DFT results

According to RPBE//rev-vdW-DF2, the RuHF4 + H → RuF4 + H2 reaction with all species adsorbed on Ru(0001) (remark: the saddle has no imaginary mode on a rigid slab) has an ETS − EIS, with the reactants adsorbed separately as the initial state of 0.95 eV.